Sn₅Al₆ (R3̄c, no. 167) / LDA (remark: doubtful: the gap is so narrow that the bands may be inverted) / me* 0.19 m₀
GdLiO2 (R-3m) / PBEsol / me* 0.44 m₀
NaPS₂ (C2/c, no. 15) / r²SCAN (remark: doubtful) / me* 0.55 m₀
Ba2SrCdS4 (P2/m) / PBEsol / me* 0.23 m₀
Ag₄Sr₃BaSe₆ (Cm, no. 8) / r²SCAN / me* 0.19 m₀
CdSr₃S₄ (Pm3̄m, no. 221) / mBEEF / me* 0.12 m₀
SnInAgTe₄ (I4̄, no. 82) / TASK (remark: doubtful) / me* 0.18 m₀
BiLuAg₂Te₄ (P2/m, no. 10) / HLE16 / me* 0.19 m₀
Li2TlGaS4 (I-4) / SOGGA / me* 0.33 m₀
CoZrAs (F4̄3m, no. 216) / r²SCAN-L / me* 2.33 m₀
BeK₂Cs₂As₂ (R3̄m, no. 166) / r²SCAN / me* 0.30 m₀
Fr2LiTl3Cl6 (Amm2) / r²SCAN+rVV10 / me* 0.64 m₀
PbThNa₂SeS₃ (Pm, no. 6) / HSE06 / me* 0.77 m₀
AgRbK2OI2 (I4mm) / PBEsol / me* 0.37 m₀
Bi₃Ca₄K₄As (I4mm, no. 107) / AM05 / me* 0.17 m₀
Y₂OSeF₂ (R3̄m, no. 166) / r²SCAN / me* 1.07 m₀
Al6PSb5 (Pmm2) / PBEsol / me* 0.22 m₀
MgBa₄Te₅ (R3̄m, no. 166) / r²SCAN / me* 0.40 m₀
LiAgGa2S4 (I-42m) / vdW-DF2 / me* 0.21 m₀
CsRbLi2Zn2O4 (C222) / AM05+U / me* 0.33 m₀
AlIn₂Sc₂N₅ (R3̄m, no. 166) / revTPSS / me* 0.45 m₀
SnHfZn₂Mg₂O₈ (C2/m, no. 12) / PBEsol / me* 0.30 m₀
cubic perovskite MgCsCl₃ (Pm3̄m, no. 221) / TASK / me* 0.42 m₀
CdSrF₄ (Cmc2₁, no. 36) / r²SCAN / me* 0.61 m₀
MgZn5O6 (P-3m1) / r²SCAN / me* 0.25 m₀
TaScCaBaO₆ (F4̄3m, no. 216) / r²SCAN / me* 0.58 m₀
La₄Ge₂Br₃Cl (Cm, no. 8) / TM (remark: doubtful) / me* 0.31 m₀
ZnPb₃STeSe₂ (Amm2, no. 38) / r²SCAN+rVV10+SOC / me* 0.20 m₀
CsBrF₂ (R3̄m, no. 166) / r²SCAN / me* 1.32 m₀
SnZn₂Se₄ (I4̄2m, no. 121) / r²SCAN / me* 0.18 m₀
KAuF6 (R-3) / vdW-DF-C09 (remark: doubtful) / me* 5.95 m₀
Lu2YAlO6 (R-3) / PBEsol / me* 0.45 m₀